HSEsol predicts that SnPtS3Se (space group No. 46) has a calculated band gap of 1.30 eV.
DFT-PBE gives a sheet of GaSe (gallium(II) selenide) (uniaxial ε = +1% along the shortest lattice translation) a conduction band minimum below the vacuum level of 4.07 eV.
MACE-MPA-0 (machine-learned potential) predicts that Th2FeN3 (space group No. 71) has a Debye temperature (elastic) of 377.8 K.
rSCAN gives HfSnSe4 (space group P-4m2) (at 2 GPa) an electronic DOS in a window of about ±0.2 eV centered on the Fermi energy of 0.143 states/eV per atom.
DFT-PBEsol gives Ba2LaCo3O7 (space group No. 47) a formation enthalpy of -2.01 eV/atom.
DFT-PBE gives HfSiC2 (space group No. 186) a harmonic average of the effective mass of holes over crystal directions of 1.206 m_e, a VRH shear modulus G of 36.20 GPa, a VRH Young's modulus of 101.1 GPa, a C11 of 249.6 GPa and a C12 of 125.1 GPa.
DFT-PBE predicts that La2NiAlO6 (space group No. 12) has a formation enthalpy of -2.65 eV/atom.
PET-OMAD-S+D3(BJ) (machine-learned potential) predicts that W4SSe7 (space group P3m1) (+2% biaxial strain in the (0001) plane, other dimensions held) has a strain energy of 12.35 meV/atom and a mean biaxial stress (tension positive) of 5.114 GPa.
Stillinger-Weber (force field) gives Cd3HgS4 (space group P3m1) (+2% uniaxial strain along [11-20], other dimensions held) a strain energy of 3.483 meV/atom and a uniaxial normal stress (compression negative) of 2.199 GPa.
DFT-PBE gives NbWHf2O8 (space group No. 71) (remark: doubtful: it includes the strain energy of another functional's geometry) a formation enthalpy of -2.68 eV/atom.
LAK predicts that Co6GeSi5 (space group No. 25) has an electronic DOS in a window of about ±0.4 eV centered on the Fermi energy of 0.394 states/eV per atom, a spin polarization around the Fermi energy of -38.08 % and a largest single-site spin moment (m_max) of 0.824 μB.
GFN1-xTB (tight binding) predicts that Ga5AlN6 (space group No. 157) (ε_[11-20] = +2%, uniaxial) has a mean atomic volume of 13.0 Å3/atom.